DFT results

We ran transition-state theory on r2SCAN+rVV10 on the reaction N-H* + Hf(MeCp)2Me2 → N-Hf(MeCp)2Me* + CH4 (Hf(MeCp)2Me2 = dimethylbis(methylcyclopentadienyl)hafnium) at a full inhibitor layer of acetic acid (bound by AcOH + NH2* → C2H3O2* + NH3; 4.3 per nm²), less one molecule per cell, on a-Si3N4 with 4.3 NH2/nm² and 4.3 NH/nm² (10 Pa gas pressure, 1.16 nm² cell) (remark: not checked against measurements; crowded by its periodic images; its edge-sharing tetrahedra may be unusually reactive; one patch of a glass that a learned potential made; the slab has a lower form; with estimated vibrations) and found that its log10 of the net rate per site in s⁻¹, ignoring competing reactions (150 °C) is -14.0, its log10 of the net rate per site in s⁻¹, ignoring competing reactions (250 °C) is -11.9 and its log10 of the net rate per site in s⁻¹, ignoring competing reactions (350 °C) is -10.3.